BEEF-vdW run on Mn2CoMg [No. 216] (remark: doubtful) finished: density of states within about 0.2 eV of the Fermi level = 0.941 states/eV per atom, mean Fermi velocity = 1.718 10⁵ m/s, spin polarisation near the Fermi level = 82.08 %, largest spin moment on one atom = 3.118 μB
HSE06 run on SrPb5Te6 [C2/m], +1.5% biaxial strain in the (001) plane finished: theoretical smallest direct gap = 1.574 eV, hole mass (harmonic mean over directions) = 0.189 m_e, energy relative to the unstrained cell = 2.742 meV/atom, mean in-plane stress, positive in tension = 0.834 GPa
PBEsol run on In3Ga5N7Sb [No. 6] finished: density of states within about 0.4 eV of the Fermi level = 0.105 states/eV per atom
PBEsol run on Ag2ZnSnS4 [Ama2] finished: volume = 22.3 Å³/atom